{"formula": "LiNbO3-type InFeO3", "sg": "R3c", "case": "biaxially strained by -1% in the (11-20) plane", "xc": "PBEsol", "remark": "not the ground state; doubtful", "energy relative to the unstrained cell [meV/atom]": 1.613, "mean in-plane stress, positive in tension [GPa]": -2.156}
{"formula": "InAlPSb", "sg": "R3m", "case": "ε_biax = +2.4% in the (0001) plane, all other strains zero", "xc": "PBEsol", "energy relative to the unstrained cell [meV/atom]": 11.77, "mean in-plane stress, positive in tension [GPa]": 2.800}
{"formula": "AlBNP", "sg": "P-6m2", "case": "biaxially strained by +1% in the (0001) plane", "xc": "PET-OMat-S+D3(BJ) (machine-learned potential)", "energy relative to the unstrained cell [meV/atom]": 5.297, "mean in-plane stress, positive in tension [GPa]": 5.864}
{"formula": "PdCrO2", "sg": "C2/m", "case": "biaxially strained by -2.25% in the (010) plane", "xc": "MACE-MPA-0 (machine-learned potential)", "energy relative to the unstrained cell [meV/atom]": 12.01, "mean in-plane stress, positive in tension [GPa]": -7.428}